Computed values

Calculations on CsNiGaF6 (Imma) with r2SCAN+U yield a ρ of 4.61 g/cm3 and an E_compound − E_competing phases of -28 meV/atom.